First-principles data

At the CCSD(T)//ωB97X-D3(BJ) level, dissociative electron capture by gaseous SOCl to give SCl⁻ and atomic oxygen (remark: not checked against measurements) shows a thermochemical threshold at 0 K of 2.21 eV.